Calculated properties

Within PBEsol on r2SCAN geometries, Zr interstitial in a-Pd₈₀Si₂₀ (atom relaxed after insertion at the largest voids, unweighted mean over sites) (remark: not checked against measurements; a learned potential made the glass; other atoms move most in some hops) is found to have a solution energy at the easiest hop's saddle (against bulk Zr) of -0.56 eV. V interstitial in a-Ru₅₀Zr₅₀ (atom relaxed after insertion at the largest voids, unweighted mean over sites) was studied in r2SCAN (remark: not checked against measurements; a learned potential made the glass; some hops end in hardly any well), where its solution energy at the easiest hop's saddle (against bulk V) equals 1.37 eV. Ta interstitial in a-Ir₄₅Ta₅₅ (atom relaxed after insertion at the largest voids, unweighted mean over sites) was studied in PBEsol on r2SCAN geometries (remark: not checked against measurements; a learned potential made the glass; other atoms move most in some hops), where its solution energy at the easiest hop's saddle (against bulk Ta) equals 1.90 eV. In interstitial in a-WN (atom relaxed after insertion at the largest voids, unweighted mean over sites) was studied in RPBE on r2SCAN geometries (remark: the same calculation in r2SCAN missed its lab check; a learned potential made the glass; the glass settled further at some sites; an estimate, as the glass settled further at some sites; other atoms move most in some hops; single hops understate the barrier to diffusion), where its solution energy at the easiest hop's saddle (against bulk In) equals 4.24 eV.